Simulation summary

crystal & symmetry & case & theory & result & observed \\
\hline
monoclinic Cd2NiOsO6 & P21/c & - & r²SCAN & magnetic moment 0.00 μ_B/atom & - \\
tetragonal RbCuFeF7 & I4mm & - & r²SCAN & maximum local magnetic moment 3.74 μB; saturation magnetization 0.00 T & - \\
hexagonal Th3Ni2RhAl3 & P-62m & ISPIN = 1 & r²SCAN & calculated electronic band gap 0.00 eV & - \\
orthorhombic dicalcium silicide & - & - & r²SCAN & density 2.18 g/cc; atomisation energy per atom 3.49 eV/atom & density = 2.12 g/cm³ (X-ray density) \\